Mo1 N2 Ti1 V2 (Imm2, orthorhombic) / SG4 (remark: doubtful: it includes the strain energy of another functional's geometry) / energy of formation -0.92 eV per atom
3R-WSe₂ / rVV10 / bulk modulus 51 GPa [experiment: WSe2 (P63/mmc): bulk modulus 72 GPa]
Nb2 Pd3 Pt3 (Pmmn, orthorhombic), periodic 2/2 multilayer / BEEF-vdW / density of states within about 0.4 eV of the Fermi level 0.541 states/eV per atom
Sn2 Ti3 Zr3 (P3̄m1, trigonal), periodic 2/2 multilayer / PBEsol / density of states within about 0.4 eV of the Fermi level 1.098 states/eV per atom
TaIrRhZn (I-4m2) / r2SCAN / lattice constant a 4.110 Å / lattice constant c 6.977 Å / density 15.26 g/cm³ / mean distance to the nearest neighbour 2.695 Å / mean distance from Ta to its 12 nearest neighbours 2.766 Å
Al2 P1 Sb1 Si2 (Pm, monoclinic), periodic 1/1 multilayer / PBEsol / mean electron mass 0.28 electron masses
Pt1 Si2 Zr1 (Cmcm, orthorhombic) / HSE06 / computed band gap 0.00 eV
Fe2 Pd1 Pt1 Si2 (P4mm, tetragonal) / rSCAN (remark: doubtful: it includes the strain energy of another functional's geometry) / energy of formation -0.37 eV per atom
Al1 Ti3 (P6₃/mmc, hexagonal) / SevenNet-0 (machine-learned potential) / energy of formation -0.33 eV per atom [experiment: formation enthalpy -101.2 kJ/mol, or -0.26222 eV/atom (from fcc Al and alpha-Ti)]
N4 O1 S1 Si4 (Cm, monoclinic) / HSE06 / mean distance from Si to its 3 nearest neighbours 1.713 Å
HfTiV6 (P4mm), 1 + 1 superlattice / PET-MAD-S 1.6 (machine-learned potential) / energy of formation 0.06 eV per atom
LaLuK2F8 (P4/mmm), 1 + 1 superlattice / PBEsol / volume 15.7 Å³ per atom